{"formula": "N2 on β-Si3N4(0001) (6.0 F/nm², 6.0 NH/nm²)", "case": "molecularly adsorbed at 0.67 per nm²", "xc": "r2SCAN+rVV10", "smallest interatomic distance between non-bonded adsorbate N and surface H atoms [Å]": 2.63, "maximum adsorption-induced N–N bond length change [Å]": 0.000}
{"formula": "SiMe3(NMe2) adsorbed on Si(111), with one H on each top Si atom", "case": "coverage 0.87 per nm², intact", "xc": "r2SCAN+rVV10", "smallest interatomic distance between non-bonded adsorbate N and surface H atoms [Å]": 2.38}
{"formula": "ZrCp(NMe2)3 adsorbed on 4H-SiC(0001), with one OH on each top Si atom", "case": "coverage 1.02 per nm², intact", "xc": "r2SCAN+rVV10", "remark": "an idealized termination", "smallest interatomic distance between non-bonded adsorbate N and surface H atoms [Å]": 2.41, "maximum adsorption-induced Zr–C bond length change [Å]": -0.048, "maximum adsorption-induced Zr–N bond length change [Å]": 0.036, "maximum adsorption-induced C–N bond length change [Å]": 0.010}
{"formula": "NMe3 adsorbed on diamond(100)-(2×1), with one H on each dimer atom", "case": "molecularly adsorbed at 0.99 per nm²", "xc": "r2SCAN+rVV10", "smallest interatomic distance between non-bonded adsorbate N and surface H atoms [Å]": 2.59}